Calculations on tricarbonyl(cycloheptatriene)molybdenum adsorbed on a full inhibitor layer of 3-hexyne (bound by hexyne → C6H9* + ½ H2; 3.3 per nm²) on bare Mo(110) (1.54 nm² cell) with r²SCAN+rVV10 yield a closest approach of the molecule's Mo to any inhibitor H atom of 3.14 Å, a vertical distance of the precursor's Mo above the undisturbed layer's highest heavy atom of 3.1 Å and a sum of the Bader net atomic charges over the adsorbed molecule of -0.01 e.